First-principles data

r2SCAN meta-GGA predicts that orthorhombic Sn2Ti3O10 in Cmm2 has an average high-frequency dielectric constant ε_∞ of 5.60.
r2SCAN meta-GGA predicts that Ba2YTaO6 in Fm-3m has an average high-frequency dielectric constant ε_∞ of 4.26.
r2SCAN meta-GGA predicts that monoclinic Cu2GeS3 in Cc has an average high-frequency dielectric constant ε_∞ of 11.50.
r2SCAN meta-GGA gives tetragonal CdMgSi2As4 in I-4 an average high-frequency dielectric constant ε_∞ of 9.90, a mean static relative permittivity ε_s of 12.2, an average polar optical phonon (POP) energy of 35 meV and a mean phonon frequency of 26 meV.
r2SCAN+rVV10 and r2SCAN gives orthorhombic Bi3SbS6 in Cmc21 an average high-frequency dielectric constant ε_∞ of 11.84.
r2SCAN+rVV10 and r2SCAN gives tetragonal GaInAg2Te4 in I-4 an average high-frequency dielectric constant ε_∞ of 9.82.
r2SCAN meta-GGA predicts that rhombohedral HoKS2 in R-3m has an average high-frequency dielectric constant ε_∞ of 4.50, a mean static relative permittivity ε_s of 11.2, an average polar optical phonon (POP) energy of 36 meV and a mean phonon frequency of 21 meV.
r2SCAN meta-GGA predicts that orthorhombic Nb6SrO16 in Amm2 has an average high-frequency dielectric constant ε_∞ of 5.73.
r2SCAN+rVV10 and r2SCAN predicts that MgHg2Te3 in Cc has an average high-frequency dielectric constant ε_∞ of 9.27.
r2SCAN meta-GGA gives cubic NbInSrBaO6 in F-43m an average high-frequency dielectric constant ε_∞ of 4.39.
r2SCAN+rVV10 and r2SCAN gives orthorhombic Cd2HgTe3 in Cmc21 an average high-frequency dielectric constant ε_∞ of 8.72.
r2SCAN meta-GGA predicts that rhombohedral Cd2HgO3 in R-3m has an average high-frequency dielectric constant ε_∞ of 5.72.
r2SCAN+rVV10 and r2SCAN predicts that rhombohedral Bi2Se3 in R-3m has an average high-frequency dielectric constant ε_∞ of 15.80. Experimentally, it has an electronic permittivity of 29 (in the basal plane, 298 K, free-carrier (Drude) part separated, infrared reflectance oscillator fit).
r2SCAN+rVV10 and r2SCAN predicts that tetragonal SnCdAg2S4 in I-42m has an average high-frequency dielectric constant ε_∞ of 6.94.
r2SCAN+rVV10 and r2SCAN gives orthorhombic SbTeO3Cl in Pnma an average high-frequency dielectric constant ε_∞ of 4.46.
r2SCAN+rVV10 and r2SCAN gives trigonal In2Se3 in P-3m1 an average high-frequency dielectric constant ε_∞ of 8.85. In experiments on In2Se3 (phase not stated), the electronic permittivity is 9.53.
r2SCAN meta-GGA gives tetragonal Bi2O2Te in I4/mmm an average high-frequency dielectric constant ε_∞ of 13.36.
r2SCAN meta-GGA gives Rb4AuICl2 in P2/m an average high-frequency dielectric constant ε_∞ of 2.70, a mean static relative permittivity ε_s of 5.1, an average polar optical phonon (POP) energy of 16 meV and a mean phonon frequency of 9 meV.
r2SCAN+rVV10 and r2SCAN predicts that rhombohedral GaCdSbS in R3m has an average high-frequency dielectric constant ε_∞ of 9.21.
r2SCAN+rVV10 and r2SCAN gives rhombohedral SnPbTe2 in R-3m an average high-frequency dielectric constant ε_∞ of 33.37. In the lab, Pb0.50Sn0.50Te (alloy) shows an electronic permittivity of 35.3 (4.5e+20 carriers per cm³, 77 K, p-type, infrared reflectivity).
r2SCAN meta-GGA gives rhombohedral BeNa2GeCl6 in R3 an average high-frequency dielectric constant ε_∞ of 2.80, a mean static relative permittivity ε_s of 6.1, an average polar optical phonon (POP) energy of 27 meV and a mean phonon frequency of 23 meV.
r2SCAN meta-GGA predicts that tetragonal PtAg2F6 in P42/mnm has an average high-frequency dielectric constant ε_∞ of 3.70.
r2SCAN meta-GGA gives HfTiO4 in I-4m2 an average high-frequency dielectric constant ε_∞ of 4.94.
r2SCAN meta-GGA gives monoclinic NiP2 an average high-frequency dielectric constant ε_∞ of 21.83.
r2SCAN meta-GGA predicts that Ba2Cu2TeSF2 in P4mm has an average high-frequency dielectric constant ε_∞ of 5.59.
r2SCAN meta-GGA predicts that monoclinic Ga2Ge2O7 in C2/m has an average high-frequency dielectric constant ε_∞ of 3.57.
r2SCAN+rVV10 and r2SCAN gives Te2Se in P63mc an average high-frequency dielectric constant ε_∞ of 26.89.
r2SCAN meta-GGA gives rhombohedral NbSr3LiO6 in R-3c an average high-frequency dielectric constant ε_∞ of 3.80, a mean static relative permittivity ε_s of 23.8, an average polar optical phonon (POP) energy of 65 meV and a mean phonon frequency of 35 meV.
r2SCAN meta-GGA gives GeTe in Pnma an average high-frequency dielectric constant ε_∞ of 17.80, a mean static relative permittivity ε_s of 23.6, an average polar optical phonon (POP) energy of 21 meV and a mean phonon frequency of 14 meV. Experiment gives GeTe (R3m) an electronic permittivity of 36 (295 K).
r2SCAN+rVV10 and r2SCAN gives monoclinic SnCdAg2SeS3 in Cm an average high-frequency dielectric constant ε_∞ of 7.41.
r2SCAN+rVV10 and r2SCAN predicts that monoclinic Ag3SbSe2S2 in C2 has an average high-frequency dielectric constant ε_∞ of 9.81.
r2SCAN+rVV10 and r2SCAN predicts that inverse perovskite Ba3GeO in Pnma has an average high-frequency dielectric constant ε_∞ of 14.06.